{"formula": "Pb2Mo(PO4)(P2O7)", "sg": "P21/c", "xc": "r²SCAN+U", "mean atomic spin moment of molybdenum including its induced spin density [μB]": 3}
{"formula": "ScRh3B2", "sg": "P6/mmm", "xc": "r2SCAN", "spectral width of the hyperbolic regime [eV]": 0.00, "average interband ε₂ between 800 and 2500 nm": 26}
{"formula": "Cs2NaMg2H7", "sg": "I4/mmm", "xc": "r²SCAN+rVV10", "ΔE_f [eV per atom]": -0.32}
{"formula": "KLi2BO3", "sg": "Pnma", "xc": "HSE06", "calculated min. direct gap [eV]": 5.97, "calculated band gap including spin-orbit coupling [eV]": 5.97}
{"formula": "Y2Cu2Ga", "sg": "C2/c", "xc": "r2SCAN", "average volume per atom [A^3/atom]": 19.5}
{"formula": "MnPdAs2", "sg": "Pmn21", "xc": "r2SCAN", "ΔE_f [eV per atom]": -0.36}
{"formula": "SmIr2Ge2", "sg": "P4/nmm", "xc": "r2SCAN", "remark": "metallic, and in good metals electrons carry most of the heat", "κ_e (Wiedemann–Franz, 300 K) [W/(m K)]": 15, "bulk-to-shear modulus ratio": 3.06, "longitudinal wave speed c_L [km s⁻¹]": 4.45, "transverse speed of sound [km s⁻¹]": 2.12, "Debye-averaged speed of sound [km s⁻¹]": 2.39, "T_Debye [K]": 271, "lower limit of lattice thermal conductivity [W/(m K)]": 0.70}
{"formula": "RbTlCu2Cl4", "sg": "I222", "xc": "r²SCAN+rVV10", "4p-projected electron count per Rb site in the occupied bands": 6.0, "centroid of the occupied Rb 4p PDOS (E_VBM = 0) [eV]": -10.39, "6s-projected electron count per Tl site in the occupied bands": 1.9, "centroid of the occupied Tl 6s PDOS (E_VBM = 0) [eV]": -4.38, "6p-projected electron count per Tl site in the occupied bands": 0.8, "3d-projected electron count per Cu site in the occupied bands": 9.7}